Compound  Symmetry  experiment  Method  Formation energy per atom [eV atom⁻¹]
A15 SnZr$_3$  Pm$\bar{3}$n  -  GGA-PBEsol  -0.42
AuCu3-type LaPb$_3$  -  formation enthalpy = -206 kJ/mol (AuCu3 type, 298 K, calorimetry)  BEEF-vdW  -0.41